DFT results

calcium copper aluminum silicide CaCu₃AlSi (space group P2/m) by r2SCAN meta-GGA => E_f -0.3 eV/atom
Co3O4 (space group C2/m) by r2SCAN+U+rVV10 => E_hull (compound itself excluded from the hull) 246 meV per atom